Calculated properties

- In_(Ge,Si) at the C49-TiSi2(010)/Si0.5Ge0.5(001) interface, 1.62×10¹⁴ per cm²: r²SCAN (remark: a nearly equal site gives another shift; the Fermi level reaches a band edge; an idealized interface; this method failed its lab check) electron barrier 0.58 eV, hole barrier 0.01 eV
- ZrSi2(021)/cubic La2O3(110) contact: r2SCAN+rVV10 with HSE06 band edges (remark: this method failed a lab check: a barrier's change between two metals on one substrate) electron barrier 1.54 eV, hole barrier 3.37 eV
- Os(0001)/trigonal SiO2(01-11) contact: r2SCAN+rVV10 with HSE06 band edges (remark: this method failed a lab check: a barrier's change between two metals on one substrate) electron barrier 3.50 eV, hole barrier 4.37 eV
- WC(11-20)/Si2N2O(100) contact: r2SCAN+rVV10 with HSE06 band edges (remark: this method failed a lab check: a barrier's change between two metals on one substrate) electron barrier 3.97 eV, hole barrier 2.69 eV